With a learned potential, on slabs that it relaxed and DFT didn't, we obtain for NaLi2In4Rh5F30 (P-3) a weighted surface energy ⟨γ⟩ from the Wulff construction (slabs optimised with an ML potential, not with DFT) of 0.75 J/m2, a Wulff area fraction of the main facet family from slabs relaxed with a machine-learning potential but not with DFT of 46 %, a flatness of the equilibrium crystal shape from slabs relaxed with a machine-learning potential rather than DFT of 1.82, an elongation of the Wulff polyhedron based on surface slabs relaxed by a machine-learned force field instead of DFT of 1 and an ECS sphericity from MLFF-relaxed slabs without DFT relaxation of 0.83.

With r2SCAN meta-GGA, we obtain for the (201) surface of UHf3C4 (Pmmm) (remark: on (201), N next to U, H to C and U) an energy barrier for NH3 dissociation from the molecularly adsorbed state (r²SCAN) of 0.80 eV and a DFT-r2SCAN transition-state energy for bond cleavage in NH3 of -0.06 eV.

With r2SCAN meta-GGA, we obtain for Ge2Ir3Mn2 (I4/mmm) a max. atomic moment of 3.63 μ_B, a magnetization of 0.00 T, a magnitude of the spin polarization at the Fermi level of 0.00 % and an energetic preference for ferromagnetism over the lowest-lying alternative ordering of -107 meV per magnetic atom.

Calculations on Cd6S4Se4Sn (100) (P-42m) with r2SCAN+rVV10 yield a surface formation energy of 0.61 J/m2.

Calculations on RbNiO2 (I-42d) with r2SCAN+U yield an incompressibility of 66 GPa.

With an estimate of Ce³⁺'s light (r2SCAN+U ΔSCF and a learned potential's force constants), we obtain for Al2Ge2O8Sr (P-3) an estimated ΔE_Stokes(Ce³⁺) of 0.14 eV and an estimated FWHM of each of the two Ce³⁺ emission bands at 300 K of 150 meV.

With r2SCAN meta-GGA, we obtain for the (010) surface of BaCaSiO4 (P212121) (remark: perhaps lowered by a distortion) a surface formation energy of 0.95 J/m2.

With HSE06 hybrid DFT, we obtain for La3TaO7 (Pnma) an E_form of -3.49 eV atom⁻¹.